Compound, Space group, Theory, Result
Cs2SrBrCl3, Immm, r2SCAN+rVV10, me* 0.45 mₑ
rhombohedral Mg4Ag3Sn, "R-3m, #166", r2SCAN meta-GGA, average QTAIM atomic volume of Mg 6.5 Å3; average QTAIM atomic volume of Ag 30.1 Å3; average QTAIM atomic volume of Sn 38.5 Å3
rhombohedral Sc4ZnAl3, "R-3m, #166", r2SCAN meta-GGA, lightness (L*) 81; CIELAB a* -1; b* (CIELAB color) 5; C*ab 5
orthorhombic Sc4AgS2, "Cmcm, #63", r2SCAN meta-GGA, electron occupation of the 3d subshell per scandium atom 1.9; centre of gravity of the occupied Sc 3d states with respect to the Fermi energy -2.15 eV; electron occupation of the 4d subshell per silver atom 9.7; centre of gravity of the occupied Ag 4d states with respect to the Fermi energy -5.24 eV; electron occupation of the 3p subshell per sulfur atom 4.7; centre of gravity of the occupied S 3p states with respect to the Fermi energy -5.41 eV
monoclinic Ca2PdSnO6, "P21/c, #14", r2SCAN meta-GGA, m*_DOS (electrons) 4.1 mₑ; conduction-band effective DOS at room temperature 2.1e+20 cm^-3; energy of the next conduction band above the lowest one 0.00 eV; mh* 2.3 mₑ; mdh* 4.2 mₑ; effective density of states at the valence band edge at room temperature 2.2e+20 cm^-3
ferroelectric barium aluminum oxide, -, r2SCAN meta-GGA, in-plane (ab) electron effective mass 0.46 mₑ; me* along c 0.49 mₑ
Zr2TiNi, P4mm, r2SCAN meta-GGA, "optical dielectric constant (real part, 633 nm) -10; Im(ε) at 633 nm 24"
orthorhombic W4Rh5Cu, "Pmmm, #47", r2SCAN meta-GGA, zz component of the Cu electric-field-gradient tensor in its principal axis system 2.13 ×10²¹ V/m²; (Vxx − Vyy)/Vzz at the Cu site 0.33; unsigned quadrupole coupling constant (QCC) of Cu 11.3 MHz; frequency of the uppermost Cu NQR line 5.76 MHz